Within r²SCAN+rVV10, a ScRh3(100)/CaO(100) stack (remark: this method failed a lab check: work of separation) is found to have a work of separation W_sep of 1.24 J/m^2.

a SrF2(111)/BaI2(001) stack was studied in r²SCAN+rVV10, where its work of separation W_sep equals 0.287 J/m^2, its minimum interfacial distance equals 2.51 Å and its dipole potential step across the interface equals -0.460 eV.